DFT results

1. CH3OH(ads) → CH3O(ads) + H(ads) on Si-terminated NiSi2(111): rev-vdW-DF2 (remark: not checked against measurements) ΔE_r (each adsorbed species calculated separately) -1.12 eV
2. reaction Ru(chd)(CO)* → Ru(chd)* + CO* on Ru(0001), chd: 1,3-cyclohexadiene: RPBE//rev-vdW-DF2 (remark: this method puts whole depositions too far uphill) ΔE_r (each adsorbed species calculated separately) -0.87 eV
3. the reaction SiH3* → SiH2* + H* on Ru/Si-terminated CsCl-type RuSi(110): rev-vdW-DF2 (remark: not checked against measurements) ΔE_r (each adsorbed species calculated separately) 0.30 eV
4. bare Cu(111) surface, reaction [C2H3O2]* + Hf(MeCp)2Me(OMe) → Me* + [C2H3O2]Hf(MeCp)2(OMe)* (Hf(MeCp)2Me(OMe) = methoxo(methyl)bis(methylcyclopentadienyl)hafnium) at a full inhibitor layer of acetic acid (bound by AcOH → C2H3O2* + ½ H2; 6.7 per nm²), A = 1.48 nm² per cell: optB88-vdW//r²SCAN+rVV10 (remark: not checked against measurements; a product has no bond to the surface, and might desorb) E(adsorbed products) − E(separated reactants) -1.04 eV
5. CH3C(O)CHC(CH)O(ads) → CH3C(O)CHC(C)O(ads) + H(ads) on Si-terminated CoSi2(111): r²SCAN+rVV10//rev-vdW-DF2 (remark: not checked against measurements; the surface itself rearranges) ΔE_r (each adsorbed species calculated separately) 0.20 eV
6. non-crystalline GeO2, reaction Ge-O + HF → Ge-F + H-O of one molecule with one Ge-O bond, at one 1.76 Å bond picked as typical, with the attacked Ge bonded to O at 1.75, O at 1.76, O at 1.77 and O at 1.77 Å, and the leaving O to 2 Ge at an angle of 126° to the bond: rev-vdW-DF2 on r²SCAN+rVV10 geometries (remark: the same calculation in r2SCAN+rVV10 missed its lab check on reaction energies; a learned potential made the glass; the attacked bond doesn't fully break) reaction energy relative to the gas-phase molecule and the pristine glass (negative = exothermic) -0.11 eV
7. amorphous HfO2 with 6.7 OH per nm², reaction [C2H5S]* + Hf(NMe2)4 → NMe2* + [C2H5S]Hf(NMe2)3 (Hf(NMe2)4 = tetrakis(dimethylamido)hafnium) at a full inhibitor layer of ethanethiol (bound by EtSH + OH* → C2H5S* + H2O; 3.3 per nm²), less one molecule per cell,, 1.19 nm² cell: rev-vdW-DF2//r²SCAN+rVV10 (remark: not checked against measurements; in the adsorbed product the ligand only bridges to the surface; one patch of a glass that a learned potential made) E(adsorbed products) − E(separated reactants) -0.81 eV
8. loss of one H atom from adsorbed CCHCHCHCCC to the Mo(110) surface, leaving CCCHCHCCC* and H*: rev-vdW-DF2 (remark: not checked against measurements) ΔE_r (each adsorbed species calculated separately) -0.52 eV